MS2 run on SbTe (P63/mmc) finished: average Fermi velocity = 5.282 10⁵ m/s
GGA-PBEsol run on TiTaRu2 (P4/mmm), -1% biaxial strain in the (001) plane finished: average Fermi velocity = 3.592 10⁵ m/s, energy difference ΔE with respect to the unstrained lattice = 2.997 meV per atom, mean in-plane normal stress in the tension-positive convention = -3.327 GPa
GGA-PBEsol run on MnS (P4/nmm), P = 2 GPa finished: average Fermi velocity = 2.663 10⁵ m/s, DOS spin polarization near EF = -16.84 %, largest atomic spin magnetic moment = 1.175 μB [observed: MnS (α, Fm-3m) at ambient pressure: ordered moment = 5 μB (for Mn, low temperature, neutron diffraction)]
DFT-LDA run on L11 NiCu finished: average Fermi velocity = 3.653 10⁵ m/s
rev-vdW-DF2 run on WAl (Cmmm) (remark: doubtful) finished: average Fermi velocity = 6.916 10⁵ m/s
GGA-PBEsol run on CoCuAl (I4mm) finished: average Fermi velocity = 3.997 10⁵ m/s, polycrystalline shear modulus in the Voigt-Reuss-Hill approximation = 80.26 GPa, Hill-averaged Young's modulus = 208.7 GPa, elastic constant C11 = 238.2 GPa, elastic constant C12 = 138.8 GPa, elastic constant C13 = 151.8 GPa
revTPSS run on NaCl-type TbN, +1.6% strain applied along the [111] axis finished: average Fermi velocity = 1.394 10⁵ m/s, largest atomic spin magnetic moment = 5.796 μB [observed: unstrained TbN (rock salt, Fm-3m): ordered moment = 7 μB (for Tb)]
GGA-PBEsol run on Pt3Li (Pm-3m) (remark: doubtful) finished: average Fermi velocity = 5.164 10⁵ m/s